{"formula": "TiCdBrCl5", "case": "two-dimensional (2D) nanosheet", "xc": "AM05", "remark": "doubtful: the cell and its end members may not have kept one structure", "mixing enthalpy ΔH_mix with respect to CdTiCl6 and CdTiBr6 in the same 2D structure [meV per atom]": -1.497}
{"formula": "TiCdBr5Cl", "case": "two-dimensional (2D) nanosheet", "xc": "PBEsol", "remark": "doubtful: the cell and its end members may not have kept one structure", "mixing enthalpy ΔH_mix with respect to CdTiCl6 and CdTiBr6 in the same 2D structure [meV per atom]": -0.960}